Simulation summary

Within r²SCAN+rVV10, one rhenium atom on an unsupported 1H-phase MoS2 monolayer with one sulfur vacancy on the upper side (remark: this method missed its lab check; a second code binds it more weakly; a lower state that displaces an atom of the sheet isn't counted) is found to have a binding energy at the most stable site, relative to the free atom (positive = bound) of 4.71 eV. Within r²SCAN+rVV10, one Sn adatom on unsupported graphene with a four-atom hole (a C and its three first neighbours) whose 6 dangling bonds are each passivated by one H (remark: this method missed its lab check) is found to have a binding energy at the most stable site, relative to the free atom (positive = bound) of 1.53 eV, an energy at the top of the pass-through barrier, relative to the atom far from the sheet of -0.01 eV, a most favourable site energy per Sn atom relative to bulk Sn of 1.86 eV, a relative energy of the pass-through transition state (zero: Sn atom in its bulk) of 3.38 eV, an energy at the most stable site relative to an adatom on the pristine sheet of -1.07 eV and a ΔETS for passing through the sheet (ref. adatom on pristine sheet) of 0.45 eV. Within r2SCAN, a pair of substitutional magnesium (replacing copper) and interstitial boron atoms in copper (Cu) (space group Fm-3m, #225) (108-site supercell) (remark: not checked against measurements; the lone B has another site of nearly the same energy) is found to have a maximum binding energy among the configurations examined (attraction positive) of 0.190 eV. Within HSE06+rVV10 on r²SCAN+rVV10 geometries, one Cs atom on free-standing graphene with a four-atom hole (one C and its three neighbours) whose 6 rim atoms each carry one H (remark: the same calculation in r2SCAN+rVV10 missed its lab check) is found to have a binding energy at the most stable site, relative to the free atom (positive = bound) of 2.18 eV, an energy at the top of the pass-through barrier, relative to the atom far from the sheet of 1.06 eV, an energy at the most stable site relative to an adatom on the pristine sheet of -0.53 eV and a ΔETS for passing through the sheet (ref. adatom on pristine sheet) of 2.71 eV. Within r²SCAN+rVV10, one Co atom on free-standing graphene with a six-atom hole (one ring) (remark: this method missed its lab check) is found to have a binding energy at the most stable site, relative to the free atom (positive = bound) of 6.01 eV, a most favourable site energy per Co atom relative to bulk Co of -1.11 eV and an energy at the most stable site relative to an adatom on the pristine sheet of -5.18 eV. Within HSE06-D3(BJ) on r²SCAN+rVV10 geometries, one sulfur atom on suspended graphene containing a single carbon vacancy (remark: barely checked against measurements) is found to have a binding energy at the most stable site (relative to the free atom, positive if bound) of 7.49 eV. The substitutional Ru-Ru pair on Al sites in aluminium (Al) (space group Fm-3m, #225) (108-site supercell, 4.83 Å apart, on lattice sites 4.88 Å apart, sharing 2 host neighbours) was studied in PBEsol on rescaled r²SCAN geometries (remark: the same calculation in r2SCAN missed its lab check on indium's pairs in Cu and Ag; takes r2SCAN's k-mesh correction, which is too large for this functional; the interaction reaches far, so further shells and periodic images may matter; may not be converged with the k-mesh), where its binding energy Eb (positive values indicate an attractive interaction) equals 0.192 eV. one Mg atom on free-standing monolayer 1H-MoTe2 with one Te vacancy in the upper face was studied in rev-vdW-DF2 on r²SCAN+rVV10 geometries (remark: the same calculation in r2SCAN+rVV10 missed its lab check), where its binding energy at the most stable site, relative to the free atom (positive = bound) equals 1.76 eV, its energy at the top of the pass-through barrier, relative to the atom far from the sheet equals 1.21 eV, its energy at the most stable site relative to an adatom on the pristine sheet equals -1.48 eV and its ΔETS for passing through the sheet (ref. adatom on pristine sheet) equals 1.49 eV. single Rh atom on a freestanding hexagonal-phase SiO2 bilayer, pristine was studied in HSE06+rVV10 on r²SCAN+rVV10 geometries (remark: the same calculation in r2SCAN+rVV10 missed its lab check), where its binding energy at the most stable site, relative to the free atom (positive = bound) equals 0.59 eV and its energy at the top of the pass-through barrier, relative to the atom far from the sheet equals -0.29 eV. Fe adatom on freestanding h-BN monolayer with a one-ring, six-atom pore, 6 rim atoms each bonded to one H was studied in r²SCAN+rVV10 (remark: this method missed its lab check), where its binding energy at the most stable site, relative to the free atom (positive = bound) equals 0.71 eV, its most favourable site energy per Fe atom relative to bulk Fe equals 4.17 eV and its energy at the most stable site relative to an adatom on the pristine sheet equals -0.32 eV. Sn adatom on freestanding h-BN monolayer with a one-ring, six-atom pore, 6 rim atoms each bonded to one H was studied in RPBE on r²SCAN+rVV10 geometries (remark: the same calculation in r2SCAN+rVV10 missed its lab check), where its binding energy at the most stable site, relative to the free atom (positive = bound) equals 0.18 eV, its energy at the top of the pass-through barrier, relative to the atom far from the sheet equals 0.81 eV, its energy at the most stable site relative to an adatom on the pristine sheet equals -0.14 eV and its ΔETS for passing through the sheet (ref. adatom on pristine sheet) equals 0.86 eV. Sr adatom on freestanding h-BN monolayer with one missing hexagonal ring (six atoms) was studied in HSE06+rVV10 on r²SCAN+rVV10 geometries (remark: the same calculation in r2SCAN+rVV10 missed its lab check), where its binding energy at the most stable site, relative to the free atom (positive = bound) equals 6.09 eV and its energy at the most stable site relative to an adatom on the pristine sheet equals -5.85 eV. single Ti atom on freestanding 1H-WS2 monolayer with an S divacancy formed by removing the top and bottom S atoms of one column was studied in r²SCAN+rVV10 (remark: this method missed its lab check), where its binding energy at the most stable site, relative to the free atom (positive = bound) equals 4.42 eV, its energy at the top of the pass-through barrier, relative to the atom far from the sheet equals -0.04 eV, its most favourable site energy per Ti atom relative to bulk Ti equals 0.46 eV, its relative energy of the pass-through transition state (zero: Ti atom in its bulk) equals 4.83 eV, its energy at the most stable site relative to an adatom on the pristine sheet equals -2.54 eV and its ΔETS for passing through the sheet (ref. adatom on pristine sheet) equals 1.83 eV. one Li atom on free-standing monolayer 1H-MoS2 with two S vacancies, one in each face and as close as they can be, at 2% biaxial tension was studied in r²SCAN+rVV10 (remark: this method missed its lab check), where its binding energy at the most stable site, relative to the free atom (positive = bound) equals 2.81 eV, its most favourable site energy per Li atom relative to bulk Li equals -1.18 eV and its energy at the most stable site relative to an adatom on the pristine sheet equals -0.58 eV. Ti adatom on free-standing O-doped 1H-MoSe2 monolayer (one upper-face Se replaced by O) was studied in RPBE on r²SCAN+rVV10 geometries (remark: the same calculation in r2SCAN+rVV10 missed its lab check), where its binding energy at the most stable site, relative to the free atom (positive = bound) equals 2.84 eV, its energy at the top of the pass-through barrier, relative to the atom far from the sheet equals -1.23 eV, its energy at the most stable site relative to an adatom on the pristine sheet equals -1.25 eV and its ΔETS for passing through the sheet (ref. adatom on pristine sheet) equals 0.36 eV. Within RPBE on rescaled r²SCAN geometries, the C–C interstitial–interstitial complex in copper dialuminide (CuAl2) (space group I4/mcm, #140) (θ phase structure, 96-site supercell, 3.16 Å apart, sharing 2 host neighbours, each C beside 5 Al) (remark: not checked against measurements) is found to have a binding energy Eb (positive values indicate an attractive interaction) of -0.295 eV. Within rev-vdW-DF2 on r²SCAN+rVV10 geometries, one Ru atom on free-standing pristine monolayer GaS (remark: the same calculation in r2SCAN+rVV10 missed its lab check) is found to have a binding energy at the most stable site, relative to the free atom (positive = bound) of 5.29 eV. Within RPBE on r²SCAN+rVV10 geometries, single Ni atom on suspended single-layer 1T-PtSe2 with one V_Se in the top face (remark: the same calculation in r2SCAN+rVV10 missed its lab check) is found to have a binding energy at the most stable site, relative to the free atom (positive = bound) of 3.82 eV and an energy at the top of the pass-through barrier, relative to the atom far from the sheet of -2.44 eV. Within RPBE on rescaled r²SCAN geometries, the Al_Ir–O_Ir pair (with O off-center) in iridium (Ir) (space group Fm-3m, #225) (108-site supercell, 4.57 Å apart, on lattice sites 3.85 Å apart, sharing no host neighbours, O beside 3 Ir) (remark: the same calculation in r2SCAN missed its lab check on indium's pairs in Cu and Ag; may include binding to the vacancy beside O) is found to have a binding energy Eb (positive values indicate an attractive interaction) of -0.143 eV. one magnesium atom on an unsupported 1H-phase WSe2 monolayer with one selenium vacancy on the upper side was studied in HSE06+rVV10 on r²SCAN+rVV10 geometries (remark: the same calculation in r2SCAN+rVV10 missed its lab check), where its binding energy at the most stable site, relative to the free atom (positive = bound) equals 1.64 eV and its energy at the most stable site relative to an adatom on the pristine sheet equals -1.34 eV. Within HSE06+rVV10 on r²SCAN+rVV10 geometries, single In atom on suspended single-layer 1T-HfS2 with one V_S in the top face (remark: the same calculation in r2SCAN+rVV10 missed its lab check) is found to have a binding energy at the most stable site, relative to the free atom (positive = bound) of 2.56 eV, an energy at the top of the pass-through barrier, relative to the atom far from the sheet of 1.39 eV, an energy at the most stable site relative to an adatom on the pristine sheet of -0.35 eV and a ΔETS for passing through the sheet (ref. adatom on pristine sheet) of 3.60 eV. Within rev-vdW-DF2 on r²SCAN+rVV10 geometries, one Y atom on free-standing monolayer h-BN with a single B vacancy whose 3 rim atoms are replaced by O (remark: the same calculation in r2SCAN+rVV10 missed its lab check) is found to have a binding energy at the most stable site, relative to the free atom (positive = bound) of 1.28 eV, an energy at the top of the pass-through barrier, relative to the atom far from the sheet of 0.86 eV, an energy at the most stable site relative to an adatom on the pristine sheet of -0.71 eV and a ΔETS for passing through the sheet (ref. adatom on pristine sheet) of 1.43 eV. Within RPBE on rescaled r²SCAN geometries, the substitutional Ti-Ti pair on Al sites in nickel monoaluminide (NiAl) (space group Pm-3m, #221) (CsCl type structure, 108-site supercell, 4.99 Å apart, on lattice sites 4.96 Å apart, sharing 1 host neighbour) (remark: not checked against measurements) is found to have a binding energy Eb (positive values indicate an attractive interaction) of -0.070 eV. The substitutional Al-Al pair on Ru sites in ruthenium metal (Ru) (space group P63/mmc, #194) (96-site supercell) was studied in PBEsol on rescaled r²SCAN geometries (remark: the same calculation in r2SCAN missed its lab check on indium's pairs in Cu and Ag; the interaction reaches far, so further shells and periodic images may matter), where its maximum binding energy among the configurations examined (attraction positive) equals 0.099 eV. one K atom on free-standing monolayer 1H-MoS2 with a 21.8° tilt boundary of pentagons and heptagons, with Mo-Mo bonds was studied in r²SCAN+rVV10 (remark: this method missed its lab check), where its binding energy at the most stable site, relative to the free atom (positive = bound) equals 3.40 eV, its energy at the top of the pass-through barrier, relative to the atom far from the sheet equals 4.36 eV, its most favourable site energy per K atom relative to bulk K equals -2.48 eV, its relative energy of the pass-through transition state (zero: K atom in its bulk) equals 5.28 eV, its energy at the most stable site relative to an adatom on the pristine sheet equals -1.46 eV and its ΔETS for passing through the sheet (ref. adatom on pristine sheet) equals 6.30 eV. Ta adatom on suspended single-layer 1H-MoS2 with a single Nb_Mo substitution was studied in HSE06+rVV10 on r²SCAN+rVV10 geometries (remark: the same calculation in r2SCAN+rVV10 missed its lab check; a lower state that displaces an atom of the sheet isn't counted), where its binding energy at the most stable site, relative to the free atom (positive = bound) equals 4.92 eV and its energy at the most stable site relative to an adatom on the pristine sheet equals -2.00 eV. Within r²SCAN+rVV10, one Mo atom on a perfect, vacancy-free 1H-MoSe2 ML sheet (freestanding) (remark: this method missed its lab check; a lower state that displaces an atom of the sheet isn't counted) is found to have a binding energy at the most stable site, relative to the free atom (positive = bound) of 1.46 eV and a most favourable site energy per Mo atom relative to bulk Mo of 4.53 eV. one Na atom on free-standing monolayer 1H-WS2 with two neighbouring empty S columns was studied in rev-vdW-DF2 on r²SCAN+rVV10 geometries (remark: the same calculation in r2SCAN+rVV10 missed its lab check), where its binding energy at the most stable site, relative to the free atom (positive = bound) equals 2.25 eV, its energy at the top of the pass-through barrier, relative to the atom far from the sheet equals 2.67 eV, its energy at the most stable site relative to an adatom on the pristine sheet equals -1.49 eV and its ΔETS for passing through the sheet (ref. adatom on pristine sheet) equals 3.42 eV. Within r²SCAN+rVV10, lone niobium atom on a free-standing one-layer GaS membrane with one missing S atom in the top face (remark: this method missed its lab check; the atom pulls one of the sheet's from its place) is found to have a binding energy at the most stable site, relative to the free atom (positive = bound) of 5.31 eV, an energy at the top of the pass-through barrier, relative to the atom far from the sheet of -2.20 eV, a most favourable site energy per Nb atom relative to bulk Nb of 1.45 eV, a relative energy of the pass-through transition state (zero: Nb atom in its bulk) of 4.57 eV, an energy at the most stable site relative to an adatom on the pristine sheet of -3.95 eV and a ΔETS for passing through the sheet (ref. adatom on pristine sheet) of -0.84 eV. Within HSE06+rVV10 on r²SCAN+rVV10 geometries, Sb adatom on free-standing graphene with a divacancy having 4 edge C atoms substituted by N (remark: the same calculation in r2SCAN+rVV10 missed its lab check) is found to have a binding energy at the most stable site, relative to the free atom (positive = bound) of 3.62 eV, an energy at the top of the pass-through barrier, relative to the atom far from the sheet of -0.09 eV, an energy at the most stable site relative to an adatom on the pristine sheet of -3.43 eV and a ΔETS for passing through the sheet (ref. adatom on pristine sheet) of 0.10 eV. single Ga atom on suspended single-layer 1T-HfS2 with one V_S in the top face was studied in r²SCAN+rVV10 (remark: this method missed its lab check), where its binding energy at the most stable site, relative to the free atom (positive = bound) equals 2.43 eV, its energy at the top of the pass-through barrier, relative to the atom far from the sheet equals 0.16 eV, its most favourable site energy per Ga atom relative to bulk Ga equals 0.60 eV, its relative energy of the pass-through transition state (zero: Ga atom in its bulk) equals 3.19 eV, its energy at the most stable site relative to an adatom on the pristine sheet equals -0.22 eV and its ΔETS for passing through the sheet (ref. adatom on pristine sheet) equals 2.37 eV. Within rev-vdW-DF2 on r²SCAN+rVV10 geometries, one K atom on free-standing monolayer h-BN with a four-atom hole (one N and its three neighbours) (remark: the same calculation in r2SCAN+rVV10 missed its lab check) is found to have a binding energy at the most stable site, relative to the free atom (positive = bound) of 3.54 eV, an energy at the top of the pass-through barrier, relative to the atom far from the sheet of -2.99 eV, an energy at the most stable site relative to an adatom on the pristine sheet of -3.32 eV and a ΔETS for passing through the sheet (ref. adatom on pristine sheet) of -2.77 eV.